First-principles data

Calculations on the band of the skeletal bend at CH bonded to two C and Hf (mixed with the bend of CH bonded to two C and Hf; skeletal bend at HfH bonded to five C, N and O; the higher in wavenumber of 2 such; 2 modes per cell) at the reacting site after the step O-Hf(C5H5)(NMe2)2* → O-HfH(C5H5)(NMe2)* + MeN=CH2 (earlier: HfCp(NMe2)3 binds at O-H and loses NMe2 as HNMe2) on (101)-oriented alpha-cristobalite SiO2 with 4.9 Q3 Si-OH surface sites per nm² (1.6 nm² per periodic cell) with r2SCAN+rVV10 (remark: the product may have lower forms) yield a participation of the named motion in the band of 49 %.